orthorhombic TiRu<sub>2</sub>IrAl<sub>2</sub> (Cmmm, no. 65) by PET-OMat-S (machine-learned potential) → lowest optical phonon frequency at Γ (imaginary shown as negative) 118.2 cm⁻¹